At the one-shot HSE06 on r2SCAN+rVV10 orbitals and geometries level, a free-standing (100) film of 8 cation layers cut from monoclinic (P21/c) Hf0.5Zr0.5O2 (Hf and Zr in alternate planes, bare) (remark: not checked against measurements; the k-mesh can miss a band edge) shows an average ionization potential of the two surfaces of 8.27 eV, an electron affinity χ (two-surface average) of 3.10 eV and a calculated band gap Eg (counting any surface states) of 5.2 eV.
According to r2SCAN+rVV10, a free-standing (001) film of 6 cation layers cut from tetragonal (P42/nmc) HfO2 (indexed on a 3.6 × 3.6 × 5.2 Å cell, with 2 HCl taken up on each face per 25 Å² cell) (remark: not checked against measurements; sensitive to the arrangement of H; the k-mesh can miss a band edge) has an average ionization potential of the two surfaces of 8.09 eV, an electron affinity χ (two-surface average) of 3.90 eV and a calculated band gap Eg (counting any surface states) of 4.2 eV.